amorphous SiO2 slab bearing 4.1 OH per square nanometer of surface, band of the O-H stretch of hydrogen-bonded OH bonded to Hf and Si (one mode per cell) at the reacting site before the step O-H* + O-HfBr3* → (O)2HfBr2* + HBr (earlier: HfBr4 binds at O-H and loses Br as HBr), cell area 1.5 nm²; rev-vdW-DF2 (remark: such values missed their lab check in r2SCAN+rVV10; one small patch, and a learned potential made the glass); harmonic normal-mode frequency: 3310 cm^-1
bare (0001)-oriented Ru, band of the symmetric C-H stretch of CH3 bonded to Al (one mode per cell) at the reacting site before the step AlMe2* → AlMe* + Me* (earlier: AlMe3 monomer dissociates at its bond to Me), cell area 1.0 nm²; DFT-PBEsol (remark: such values missed their lab check in r2SCAN+rVV10; one Me had left the Al atom beforehand, which the equation doesn't show; other bonds also changed, which the equation doesn't show); harmonic normal-mode frequency: 2945 cm^-1
Si(110) covered with hydrogen except at the reacting site, band of the bend of SiH bonded to three Si (4 modes per cell) beside the reacting site before the step SiH2Cl2(g) → SiH2Cl* + Cl* (at two bonded surface atoms (bare Si and bare Si)), cell area 1.3 nm²; DFT-PBEsol; harmonic band position averaged over modes with intensities as weights: 592 cm^-1
(0001) face of beta-Si3N4 carrying 6.0 NH2 sites and 6.0 NH sites per nm², band of the rock of NH2 bonded to Si (one mode per cell) at the reacting site after the step N-HfCl2(NH2)* + NH3 → N-HfCl(NH2)2* + HCl (earlier: HfCl4 binds at N-H and loses Cl as HCl, then NH3 replaces the grafted group's Cl with NH2, releasing HCl), cell area 1.5 nm²; DFT-PBEsol (remark: such values missed their lab check in r2SCAN+rVV10; the product may have lower forms; less sure, as it couples to atoms that were held); harmonic normal-mode frequency: 921 cm^-1
HfO2 [Pca21], C on O's site, charge +3, at a 4-fold site of O, C1 symmetry, local vibrational mode: the highest of 2; RPBE at r2SCAN's lattice (remark: its lab check passed, but had no case like this); mode frequency (harmonic): 1024 cm^-1
Si2N2O [Cmc21], phosphorus-phosphorus pair (P_{Si}–P_{Si}), charge -2, C1 symmetry, local vibrational mode: the highest of 2, mainly a stretch of N-P; PBEsol at r2SCAN's lattice (remark: its lab check passed, but had no case like this); mode frequency (harmonic): 1291 cm^-1
zinc-blende InP [F-43m], O on P's site next to P on In's site, charge +3, C3v symmetry, local vibrational mode: the 3rd highest of 5 found about its light atoms; HSE06 at r2SCAN's lattice (remark: may lie within the host's longitudinal optical band); harmonic frequency calculated in the 64-atom host supercell with one k-point: 369 cm^-1
amorphous InGaZnO4 slab bearing 6.9 OH per square nanometer of surface, band of the bend of OH bonded to Ga and In (the lower in wavenumber of 2 such; one mode per cell) at the reacting site before the step O-H* + O-SiH3* → (O)2SiH2* + H2 (earlier: SiH3(NiPr2) binds at O-H and loses NiPr2 as HNiPr2), cell area 1.2 nm²; rev-vdW-DF2 (remark: such values missed their lab check in r2SCAN+rVV10; one small patch, and a learned potential made the glass; less sure, as it couples to atoms that were held); harmonic normal-mode frequency: 399 cm^-1
bare (111)-oriented Rh, band of the antisymmetric deformation of CH3 bonded to In (4 modes per cell) at the reacting site after the step InMe3 → InMe2* + Me*, cell area 1.0 nm²; r2SCAN+rVV10 (remark: such values missed their lab check in r2SCAN+rVV10; the product may have lower forms); harmonic band position averaged over modes with intensities as weights: 1424 cm^-1; vibrational wavenumber in the harmonic approximation with hydrogen exchanged for deuterium: 1034 cm^-1
bare Mo(110), band of the antisymmetric W-F stretch of F bonded to Mo and W (2 modes per cell) at the reacting site after the step WF6 → WF5* + F*, 1.1 nm² cell; rev-vdW-DF2 (remark: such values missed their lab check in r2SCAN+rVV10; the product may have lower forms); harmonic band position averaged over modes with intensities as weights: 488 cm^-1
GaAs, arsenic-sulfur pair (As_{Ga}–S_{As}), charge +1, C3v symmetry, local vibrational mode: the only one, 2-fold degenerate; PBEsol at r2SCAN's lattice; harmonic frequency calculated in the 64-atom host supercell with one k-point: 301 cm^-1
bixbyite Y2O3, germanium-oxygen pair (Ge_{Y}–O_{i}), charge +2, C1 symmetry, further mode above the host's phonon bands: the only one, largest on an O with 1 Ge, 3 Y and 2 O as neighbours; DFT (r2SCAN); mode frequency (harmonic): 683 cm^-1
rutile TiO2 [P42/mnm], aluminum-hydrogen pair (Al_{Ti}–H_{i}), charge 0, C1 symmetry, local vibrational mode: the highest of 2, mainly a stretch of O-H; DFT (r2SCAN) (remark: the perfect host has unstable modes in r2SCAN); mode frequency (harmonic): 3552 cm^-1; harmonic wavenumber with deuterium substituted for the hydrogen atom of the defect: 2584 cm^-1; ¹⁸O-labelled mode wavenumber in the harmonic approximation (label replacing one ¹⁶O at 0.98 Å from the H of the defect): 3541 cm^-1
GaN, boron-scandium pair (B_{Ga}–Sc_{Ga}), charge +1, Cs symmetry, local vibrational mode: the 2nd highest of 8; DFT (r2SCAN); mode frequency (harmonic): 939 cm^-1; mode wavenumber in the harmonic approximation (defect B as B-10 rather than B-11): 970 cm^-1
bare buckled-dimer Ge(100)-p(2×2) surface, gain peak (mostly the rock of CH3 bonded to N; the higher in wavenumber of 2 such) in the infrared difference spectrum (after less before, reacting groups only, field normal to the surface, 20 cm-1 line width) of the step Hf(NEtMe)4 → Hf(NEtMe)3* + NEtMe*, cell area 1.3 nm²; r2SCAN+rVV10 (remark: the product may have lower forms); harmonic normal-mode frequency: 1231 cm^-1
bare (111)-oriented Ir, band of the symmetric Ir-O stretch of OH bonded to two Ir (one mode per cell) at the reacting site after the step H2O → OH* + H* (H2O dissociates at a bond to H), cell area 1.0 nm²; DFT-PBEsol (remark: such values missed their lab check in r2SCAN+rVV10; the product may have lower forms); harmonic normal-mode frequency: 442 cm^-1
molybdenite (MoS2) [P63/mmc], vacancy-hydrogen pair (V_{Mo}–H_{i}), 2H polytype, at the measured lattice, charge -3, Cs symmetry, local vibrational mode: the 3rd highest of 3, a bend or wag of H across its bond to S; hybrid DFT (HSE06) (remark: the structure may be metastable in r2SCAN); mode frequency (harmonic): 687 cm^-1
2H-WS2, carbon-molybdenum pair (C_{S}–Mo_{W}), 2H polytype, at the measured lattice, charge 0, Cs symmetry, local vibrational mode: the 4th highest of 5, mostly of atoms other than the defect's C, in a phonon gap; DFT (r2SCAN) (remark: its lab check passed, but had no case like this); mode frequency (harmonic): 204 cm^-1
AlN, calcium-silicon pair (Ca_{Al}–Si_{Al}), charge 0, C1 symmetry, local vibrational mode: the only one, mainly a stretch of N-Si; HSE06 at r2SCAN's lattice (remark: may lie within the host's longitudinal optical band); mode frequency (harmonic): 928 cm^-1